## VZrSi in P4/nmm, no. 129, (001) slab, Zr-terminated, with Si beneath
r²SCAN results
perpendicular relaxation of the outermost zirconium atoms away from the slab's central plane: -0.17 Å

## ordered Hf₀.₅Ti₀.₅O₂ in P-1, no. 2, (001) slab, O-terminated, with O and Hf beneath
r²SCAN results
γ_surf: 1.0 J m-2

## CaBa₅Te₆ in C2/m, no. 12, (10-1) slab, Te-terminated, with Ba₅CaTe₄ beneath, from the bulk band edges
r²SCAN+rVV10 results
E_vac − E_VBM: 4.6 eV

## Pb₀.₇₅₆Zn₀.₂₄₄Se in Fm-3m, no. 225, random alloy
r²SCAN+rVV10 results
remark: The cell didn't keep the structure that is given, since its atoms moved up to 1.0 Å from their sites, so its values are those of a distorted form
volume per atom: 28 Å3/atom

## α-Al2O3 in R-3c, C on Al's site next to F on O's site
r²SCAN results
remark: C_Al–F_O can rearrange into a lower defect
metastable transition level ε(0/-1) measured from the VBM: 4.65 eV
metastable transition level ε(-1/-2) measured from the VBM: 4.48 eV

## low quartz (SiO₂), As incorporated on the Si sublattice paired with an O-site vacancy
HSE06 results
remark: As_Si–v_O(+3) may not be converged; the host may rearrange around As_Si–v_O(+2); As_Si–v_O(+2) may not be converged; at or just beyond a band edge in HSE06
transition level ε(+3/+2) measured from the VBM: -0.27 eV
transition level ε(+3/+2) measured down from the CBM: 8.05 eV

## Ni₂Si in Pnma, no. 62, dilute Al solute
r²SCAN results
remark: it replaces Si
enthalpy of solution at saturation: -0.07 eV
change in volume on solute incorporation: 1.5 Å³ per solute atom

## HfS₃ in Cmcm, no. 63, As incorporated on the S sublattice, 8g site at (0.2, 0.91, 0.25)
HSE06 results
transition level ε(+3/+2) measured from the VBM: 0.15 eV
transition level ε(+3/+2) measured down from the CBM: 1.64 eV
transition level ε(+2/+1) measured from the VBM: 0.35 eV
transition level ε(+2/+1) measured down from the CBM: 1.44 eV
transition level ε(+1/0) measured from the VBM: 0.88 eV
transition level ε(+1/0) measured down from the CBM: 0.91 eV

## Na3As-type Na₃P, (0001) slab, Na-terminated, with NaP beneath, from the bulk band edges
r²SCAN results
conduction band minimum below the vacuum level: 1.8 eV

## Sr₂Ge₂Se₅ in P2₁/c, no. 14, Ge-site vacancy, Wyck. 4e, frac. coords 0.49 0.02 0.69, defect's lowest-energy growth limit
r²SCAN+rVV10 with HSE06 band edges results
remark: further charges may be stable
formation energy (E_F = E_g/2): 1.66 eV

## ordered BeGeAs₀.₅P₁.₅ in C2, no. 5, (11-1) slab, As-terminated, with BeGe beneath, from the bulk band edges
HSE06 results
E_vac − E_VBM: 5.5 eV

## Ti4C3N in Pm-3m, neutral N vacancy, N-rich
r²SCAN results
formation energy: 3.0 eV